SevenNet-0 (machine-learned potential) predicts that the barium lutetium palladium oxide BaLu2PdO5 (P4/mbm) has a volume per atom of 13.6 Å³ per atom.
LAK gives MnRh2In (P4/mmm) (+2% biaxial strain in the (001) plane) a calculated energy gap of 0.00 eV.
DFT (r2SCAN) predicts that intermetallic Hf6Co4Cu5Au (Amm2) has an a-axis length of 6.348 angstrom, a b of 11.66 angstrom, a c lattice constant of 6.692 angstrom, a crystal density of 12.21 g/cm^3, an average nearest-neighbor distance of 2.562 angstrom and a d_min(Hf–first shell) of 2.539 angstrom.
PBEsol+DMFT gives TiTa5NiPt (Pmm2) a max. long-lived d moment (PM state) of 0.078 μB, a maximum short-time (τ = 0) d-shell moment of 1.596 μB and a mass enhancement factor of 1.101.
DFT (r2SCAN) gives the strontium lanthanum copper sulfide SrLaCuS3 (Cmcm) (uniaxial strain ∥ [010]: +1.6%, transverse dimensions constant) a strain-induced change in total energy of 1.127 meV/atom and a uniaxial stress (+ tensile, − compressive) of 1.095 GPa.
PET-OMAD-S (machine-learned potential) predicts that In3AlSb3P (P3m1) has a bulk modulus K of 47 GPa.
hybrid DFT (HSE06) predicts that the iridium germanide IrGe (P63/mmc) has a D(E) averaged from about 0.2 eV below to about 0.2 eV above E_F of 0.290 states/eV per atom, a ⟨v_F⟩ of 9.850 10⁵ m/s, an arithmetic mean of the Voigt and Reuss shear moduli of 76.49 GPa, a VRH Young's modulus of 205.0 GPa, a relative energy vs. the Pnma polymorph of 81.41 meV/atom and an isotropic Poisson ratio (VRH) of 0.340.
MACE-MPA-0 (machine-learned potential) gives the calcium zinc silicide CaZnSi (P-6m2) a volume per atom of 21.5 Å³ per atom.
DFT (r2SCAN) gives the iron nickel boride FeNi7B4 (Cmm2) an a-axis length of 4.197 angstrom, a b of 7.058 angstrom, a c lattice constant of 6.985 angstrom, a crystal density of 8.184 g/cm^3 and an average nearest-neighbor distance of 2.115 angstrom.
PBEsol+DMFT gives intermetallic Co4Ag3 (R-3m) (fixed Co4Cu3 cell) a max. long-lived d moment (PM state) of 0.608 μB, a maximum short-time (τ = 0) d-shell moment of 1.534 μB and a mass enhancement factor of 1.903.
PET-MAD-S 1.6 (machine-learned potential) predicts that tetragonal tungsten(VI) oxide (P4/nmm) (+2.25% shear, axes [001] and [100]) has a strain-induced change in total energy of 1.222 meV/atom and a σ_shear of 1.232 GPa.
LAK predicts that WNb2Ge2Si4 (C2/m) has a calculated energy gap of 0.00 eV.
SevenNet-l3i5 (machine-learned potential) predicts that Mn4GaSi3 (R3) has a volume per atom of 12.0 Å³ per atom.
DFT (r2SCAN) gives intermetallic Ca2ZnSn (Fm-3m) a polycrystalline longitudinal sound velocity of 4.363 km/s, an aggregate shear-wave velocity V_S of 2.681 km/s and a Debye temperature from elastic constants of 295.1 K.
DFT-PBEsol predicts that Ca4TeSF4 (Cmmm) has a strong optical absorption onset E_onset at 10 μm⁻¹ of 3.117 eV, a reflectance R at λ = 589 nm of 16.90 %, a RI at 589 nm of 2.396, an extinction coefficient k at 589 nm of 0.000, a RI at 193 nm of 1.486 and an extinction coefficient k at 193 nm of 1.549.
PET-OMat-S (machine-learned potential) gives the tantalum vanadium molybdenum carbide Ta3VMoC5 (Cm) an E_f of -0.45 eV/atom.